Computed values

Compound & Space group & Functional & Remark & Highest optical phonon frequency at Γ [cm^-1] \\
\hline
tetragonal ZrTiGe$_2$ & P4/mmm, no. 123 & PET-OMAD-S (machine-learned potential) & without LO-TO splitting & 283 \\
CdPbSeTe & P3m1 & PET-MAD-S 1.6 (machine-learned potential) & without LO-TO splitting & 160 \\
rhombohedral perovskite LaGaO$_3$ & - & PBE & without LO-TO splitting & 660 \\
rhombohedral ScIn$_3$O$_6$ & R3, no. 146 & MACE-MPA-0 (machine-learned potential) & without LO-TO splitting & 584 \\